First-principles data

Q: What does PBEsol give for WTi3Mo2C6 in C2/m?
A: The ΘD (elastic) is 799.3 K.

Task: estimate the optB88-vdW result for zinc oxide in Pbca (remark: doubtful: it includes the strain energy of another functional's geometry).
Answer: formation enthalpy -1.6 eV atom⁻¹
In the lab, ZnO (zincite, P63mc) shows a formation enthalpy of -348.3 kJ/mol (298 K).

Q: What does r²SCAN+D3(BJ) give for a sheet of Mo2SeTe3 in Pm (3 layers)?
A: The cleavage energy is 0.4 J/m².

Q: What does r²SCAN give for Zr4PdAu in P4/mmm?
A: The cell length a is 3.317 Å and the length of lattice vector c is 11.22 Å.

Task: estimate the PBEsol result for indium arsenate in I41/amd (remark: without LO-TO splitting).
Answer: top zone-centre optical mode 858 1/cm

Q: What does PBEsol give for TiPt2Cu(100) in I4/mmm (5.8 Å film)?
A: The DOS within ~0.2 eV of EF is 1.286 states/eV per atom.

Q: What does GAM give for a (110) film of MgZnTe2 (about 11 Å thick)?
A: The VBM depth below vacuum is 5.2 eV.

Task: estimate the BEEF-vdW result for scheelite-type rubidium perrhenate(001) (9.7 Å film).
Answer: calculated direct band gap 4.470 eV

Q: What does r²SCAN give for a Mg-on-vanadium substitution (Mg_V) in vanadium monoselenide in Cmcm (1 in 16)?
A: The cell length a is 3.836 Å, the b lattice parameter is 6.404 Å, the length of lattice vector c is 6.055 Å, the average bond length at the dopant site (6 nearest neighbors) is 2.671 Å and the ΔV_atom/V_atom is 0.780 %.

Task: estimate the PBEsol result for Al2AsN in Cm.
Answer: median optical transition energy 4.600 eV and mixing energy relative to AlN and AlAs in the P63mc structure 195.0 meV per atom

Task: estimate the HSE06 result for Cs2CeI6(111) in Fm-3m (6.8 Å film) (remark: doubtful: it includes the strain energy of another functional's geometry).
Answer: E_surf 0.0 J/m²

Task: estimate the PBEsol result for Ir substituting for Te in TeO3 in R-3c (1 in 8).
Answer: calculated occupied-unoccupied gap 0.125 eV